DFT results

As1 Sb3 (R3) | r2SCAN+rVV10 | net moment 0.0 μB/atom
Ag2ZnGeTe4 (I-4) | r2SCAN+rVV10 | net moment 0.0 μB/atom